{"compound": "Ge2As2Te5", "space_group": "P-3m1", "system": "-2.4% biaxial strain in the (0001) plane", "method": "rev-vdW-DF2", "cell volume per atom [Å³/atom]": 27.0}
{"compound": "SiGeP2O", "space_group": "P2_1, #4", "system": "+0.5% biaxial strain parallel to (010)", "method": "SevenNet-l3i5+D3(BJ) (machine-learned potential)", "cell volume per atom [Å³/atom]": 16.7}
{"compound": "Zr2N2S", "space_group": "P63/mmc", "system": "+3% uniaxial strain along [1-100], other dimensions held", "method": "DFT-LDA", "reciprocal of the direction-averaged inverse hole effective mass [m0]": 0.461, "strain energy Es [meV per atom]": 11.11, "longitudinal stress in uniaxial tension (+) or compression (−) [GPa]": 8.268}
{"compound": "LaBiAl2O6", "space_group": "P4/mmm, #123", "method": "r2SCAN meta-GGA", "remark": "doubtful", "electron effective mass [m0]": 0.73}
{"compound": "Ge3As4", "space_group": "P63/m", "method": "r2SCAN meta-GGA", "cell volume per atom [Å³/atom]": 27.0}
{"compound": "NbCl2I2", "space_group": "Immm", "method": "PET-OMat-S+D3(BJ) (machine-learned potential)", "cell volume per atom [Å³/atom]": 29.9}
{"compound": "LiMnGe2O6", "space_group": "C222", "method": "r2SCAN meta-GGA", "net magnetization [μB/atom]": 0.00}
{"compound": "CuBiO3", "space_group": "R-3c, #167", "method": "PBE+D3(BJ)", "remark": "without LO-TO splitting", "highest optical phonon frequency at Γ [cm^-1]": 492}